formula & symmetry & system & functional & remark & result \\
\hline
I41md NbAs(001) on I-42d AgGaSe2(110) & - & - & r²SCAN+rVV10 & this method failed a lab check: work of separation & work of separation 0.64 J/m² \\
β-Ga2O3(010) covered by ErAu & - & - & r2SCAN & - & interface energy -2.27 J/m² \\
ZnO(0001) covered by NbN & - & - & r2SCAN & - & interface energy -1.47 J/m² \\
CeCu2O2Se2Y & P4mm, #99 & - & r2SCAN & - & nearest neighbours (Y–O) 2.25 Å; nearest neighbours (Ce–O) 2.34 Å; nearest neighbours (Cu–Se) 2.50 Å \\
Rb2HgI2F2 & I4/mmm & - & r²SCAN+rVV10 & - & quadrupole coupling size (Hg) 209 MHz; highest NQR line (Hg) 105 MHz \\
tetragonal ZnSiAs2(101) on tetragonal AgGaS2(101) & - & - & r²SCAN+rVV10 with HSE06 band edges & this method missed its lab check & conduction offset (film less substrate) 0.16 eV \\
tetragonal zirconium(IV) oxide & - & vacant Zr site, at the chemical potential limit most favorable to the defect & r²SCAN with HSE06 band edges & - & formation energy with Fermi level at valence band top (charge +1) 4.51 eV; formation energy with Fermi level at valence band top (charge -1) 8.76 eV; formation energy with Fermi level at valence band top (charge -4) 13.65 eV \\
CaTi2O5 & Pbam & Ti vacancy, site 4e at 0 0 0.24 & HSE06 & further charges may be stable & transition level above valence band (+4/+3) 0.32 eV \\
BaGa2SiO6 & C2/c & at 300 K & r2SCAN & - & lattice thermal conductivity 1.7 W/(m K); isotopically pure lattice thermal conductivity 1.7 W/(m K); lattice thermal conductivity in 100 nm grains 1.6 W/(m K); lattice thermal diffusivity 0.85 mm²/s; heat capacity weighted anharmonic linewidth percent of frequency 3.5 \\
Ca5In2Sb & I4/mcm, #140 & - & r2SCAN & - & field gradient Vzz (In) 6.07 ×10²¹ V/m²; field gradient's asymmetry (In) 0.15; quadrupole coupling size (In) 113 MHz; highest NQR line (In) 18.9 MHz; field gradient Vzz (Sb) -3.04 ×10²¹ V/m²; field gradient's asymmetry (Sb) 0.00 \\
Y3Ir2In & P4/mmm & - & r2SCAN & - & field gradient Vzz (Ir) 5.97 ×10²¹ V/m²; field gradient's asymmetry (Ir) 0.00; quadrupole coupling size (Ir) 118 MHz; highest NQR line (Ir) 58.9 MHz \\
AuIn3S8Sn2 & R3m, #160 & - & r2SCAN & - & field gradient Vzz (Au) -5.09 ×10²¹ V/m²; field gradient's asymmetry (Au) 0.00; quadrupole coupling size (Au) 67.3 MHz; highest NQR line (Au) 33.7 MHz \\
BaCoGe2Ni & I-4m2, #119 & - & r²SCAN + SOC & - & magnetic anisotropy constant 0.087 MJ/m³; magnetic anisotropy energy 0.055 meV per magnetic atom \\
Sc2TeO6 (scandium tellurate) & P4_2/mnm, #136 & substitutional Mg on the Sc site, at the chemical potential limit most favorable to the defect & r²SCAN with HSE06 band edges & further charges may be stable & formation energy with Fermi level at valence band top (charge +1) 2.57 eV \\
AgBaMg2Pt & I4mm, #107 & - & r2SCAN & - & field gradient Vzz (Pt) -16.0 ×10²¹ V/m²; field gradient's asymmetry (Pt) 0.00 \\
VRh4Pt3 & I4/mmm & - & r2SCAN & - & field gradient's asymmetry (Rh) 0.89 \\
monoclinic Ta2Se3(10-1) on cubic PbS(110) & - & - & r²SCAN+rVV10 with HSE06 band edges & this method failed a lab check: a barrier's change between two metals on one substrate & electron barrier -0.08 eV \\
a-Al0.7Si0.3O1.65/InP insulator-semiconductor interface & - & - & r2SCAN & a learned potential made the glass; this method failed its lab check & insulator density 2.523 g/cm³; insulator's optical permittivity 2.377 \\
BiRhY4 & P2_1/m, #11 & - & r2SCAN & - & universal anisotropy index 1.6 \\
Re(0001)/AlPO4(10−12) & - & - & r²SCAN+rVV10 & this method failed a lab check: a work of adhesion's change between two substrates & work of separation 0.94 J/m²; work of adhesion (at most twice the metal's surface energy) 0.94 J/m²; contact angle 135 degrees \\
FeRhScSi2 & I-4m2, #119 & - & r2SCAN & The state that began with all its spins parallel has lost its moments, and lies 30 meV per spin above this order in r2SCAN, which is far less than parallel spins do in the model. So its spins don't follow the model, and none of these values can be relied on & Neel temperature 225 K; mean field temperature 361 K; slowest magnon speed 74 km/s \\
HgTeTl2 & R-3m, #166 & - & r²SCAN+rVV10 & - & field gradient Vzz (Hg) 6.81 ×10²¹ V/m²; field gradient's asymmetry (Hg) 0.02; quadrupole coupling size (Hg) 63.7 MHz; highest NQR line (Hg) 31.9 MHz \\
Ti2AuN & Cmcm & 197Au Mössbauer spectrum & r2SCAN & - & quadrupole splitting (Au) 2.12 mm/s; field gradient Vzz (Au) 20.0 ×10²¹ V/m²; field gradient's asymmetry (Au) 0.06 \\
GdNb2O6 & P-1 & - & r2SCAN & - & nearest neighbours (Nb–O) 1.85 Å; nearest neighbours (Gd–O) 2.30 Å \\